Formula & Space group & Case & Theory & Theoretical band gap [eV] \\
\hline
tetragonal Y-Ni-Pt compound Y4Ni3Pt & P4/mmm, no. 123 & on the lattice of Y4Rh3Pt & OFR2 & 0.00 \\